DFT (r2SCAN) gives the (513̄) face of AlOsRu₆Ti₆ [C2/m] a surface formation energy of 2.86 J/m². DFT (r2SCAN) predicts that Ir₄Ti₅ [P3̄m1] has an average volume per atom of 15.0 Å^3/atom.